Computed values

PBEsol+DMFT predicts that monoclinic Ta2WMoN4 in No. 10 has a highest long-lived on-site d-electron moment in the paramagnetic (PM) phase of 0.125 μB and a largest instantaneous d-electron local moment of 1.637 μB.
PBEsol+DMFT gives a (010) film of IrRhAl4 (approximately 7 Å thick, indexed in the ordered unit cell, with Co on the outermost Al sites) a highest long-lived on-site d-electron moment in the paramagnetic (PM) phase of 1.424 μB, a largest instantaneous d-electron local moment of 1.786 μB and a ratio of the quasiparticle effective mass to the band mass of 3.979.
PBEsol+DMFT gives Co4CN in Fdd2 a highest long-lived on-site d-electron moment in the paramagnetic (PM) phase of 0.244 μB, a largest instantaneous d-electron local moment of 1.513 μB and a ratio of the quasiparticle effective mass to the band mass of 1.587.
PBEsol+DMFT gives cubic Nb3Ir in No. 223 a highest long-lived on-site d-electron moment in the paramagnetic (PM) phase of 0.071 μB and a largest instantaneous d-electron local moment of 1.719 μB.
PBEsol+DMFT gives a (110) film of Co2Pt (~7 Å slab cut parallel to {100} of the cubic parent structure, with Rh occupying the outermost Co sites) a highest long-lived on-site d-electron moment in the paramagnetic (PM) phase of 1.090 μB, a largest instantaneous d-electron local moment of 1.729 μB and a ratio of the quasiparticle effective mass to the band mass of 2.184.
PBEsol+DMFT predicts that a Cu-on-Au substitution (CuAu) in tetragonal Co2AuS4 in No. 141 (on 1 of 4 sublattice sites) has a highest long-lived on-site d-electron moment in the paramagnetic (PM) phase of 0.070 μB and a largest instantaneous d-electron local moment of 1.320 μB.
PBEsol+DMFT gives monoclinic Ta6Nb in No. 12 a highest long-lived on-site d-electron moment in the paramagnetic (PM) phase of 0.123 μB, a largest instantaneous d-electron local moment of 1.730 μB and a ratio of the quasiparticle effective mass to the band mass of 1.017.
PBEsol+DMFT predicts that the tetragonal Hf3TaFe4(110) surface in No. 123 (film 4.3 angstroms in thickness) has a highest long-lived on-site d-electron moment in the paramagnetic (PM) phase of 0.791 μB, a largest instantaneous d-electron local moment of 1.894 μB and a ratio of the quasiparticle effective mass to the band mass of 1.628.
PBEsol+DMFT gives a (101) film of La3Ta2N6 (about 12 Å thick, with chromium in place of the outermost tantalum) a highest long-lived on-site d-electron moment in the paramagnetic (PM) phase of 1.989 μB and a largest instantaneous d-electron local moment of 2.527 μB.
PBEsol+DMFT predicts that Zr substituting for Ta (site 2 of 3) in Ta3MnGa2C2 in P3m1 (1 in 12) has a highest long-lived on-site d-electron moment in the paramagnetic (PM) phase of 2.355 μB and a largest instantaneous d-electron local moment of 2.888 μB.
PBEsol+DMFT predicts that full-Heusler MnCo2Ge has a highest long-lived on-site d-electron moment in the paramagnetic (PM) phase of 3.371 μB and a largest instantaneous d-electron local moment of 3.556 μB.
PBEsol+DMFT predicts that a neutral Ga-on-vanadium antisite defect (Ga_V) in tetragonal VRh2Ga in No. 139 (32 atoms/cell) has a highest long-lived on-site d-electron moment in the paramagnetic (PM) phase of 0.711 μB and a largest instantaneous d-electron local moment of 1.913 μB.
PBEsol+DMFT gives hexagonal Ti5Sb3 in No. 193 a highest long-lived on-site d-electron moment in the paramagnetic (PM) phase of 0.376 μB and a largest instantaneous d-electron local moment of 1.716 μB.
PBEsol+DMFT gives a Fe-on-Co substitution (FeCo) in hexagonal RhCo3 in No. 194 (on 1 of 18 sublattice sites) a highest long-lived on-site d-electron moment in the paramagnetic (PM) phase of 1.796 μB and a largest instantaneous d-electron local moment of 2.412 μB.
PBEsol+DMFT gives 1T-VSe2 a highest long-lived on-site d-electron moment in the paramagnetic (PM) phase of 0.665 μB and a largest instantaneous d-electron local moment of 1.950 μB.
PBEsol+DMFT gives tetragonal MnPd6Sb in No. 123 a highest long-lived on-site d-electron moment in the paramagnetic (PM) phase of 4.194 μB and a largest instantaneous d-electron local moment of 4.264 μB.
PBEsol+DMFT predicts that a neutral vacant N site (VN) (next to 1 Cr and 5 Ti) in tetragonal Ti2CrCN2 in No. 107 (30 atoms/cell) (remark: not the ground state) has a highest long-lived on-site d-electron moment in the paramagnetic (PM) phase of 2.544 μB and a largest instantaneous d-electron local moment of 2.943 μB.
PBEsol+DMFT predicts that hexagonal Ni7Sn in No. 187 has a highest long-lived on-site d-electron moment in the paramagnetic (PM) phase of 0.334 μB and a largest instantaneous d-electron local moment of 1.047 μB.
PBEsol+DMFT predicts that rhombohedral CrCl3 has a highest long-lived on-site d-electron moment in the paramagnetic (PM) phase of 3.047 μB and a largest instantaneous d-electron local moment of 3.211 μB.
PBEsol+DMFT gives the tetragonal Nb2W(001) surface in No. 139 (film 4.9 angstroms in thickness) a highest long-lived on-site d-electron moment in the paramagnetic (PM) phase of 0.169 μB, a largest instantaneous d-electron local moment of 1.773 μB and a ratio of the quasiparticle effective mass to the band mass of 1.132.
PBEsol+DMFT gives a Mn-on-Fe substitution (MnFe) in orthorhombic RbFe2Te3 in No. 20 (on 1 of 8 sublattice sites) a highest long-lived on-site d-electron moment in the paramagnetic (PM) phase of 3.849 μB and a largest instantaneous d-electron local moment of 3.962 μB.
PBEsol+DMFT gives the (110) surface of MnRu5Al4 in P4/mmm (4.2 Å film) a highest long-lived on-site d-electron moment in the paramagnetic (PM) phase of 3.064 μB and a largest instantaneous d-electron local moment of 3.359 μB.
PBEsol+DMFT predicts that a Sn-on-Nb substitution (Sn_Nb) (site 1 of 2) in trigonal Ta3Nb2V2N7 in No. 156 (12.5% Sn substitution) has a highest long-lived on-site d-electron moment in the paramagnetic (PM) phase of 0.081 μB and a largest instantaneous d-electron local moment of 1.694 μB.
PBEsol+DMFT predicts that Ti2NbCN2 in I4mm has a highest long-lived on-site d-electron moment in the paramagnetic (PM) phase of 0.073 μB, a largest instantaneous d-electron local moment of 1.603 μB and a ratio of the quasiparticle effective mass to the band mass of 1.121.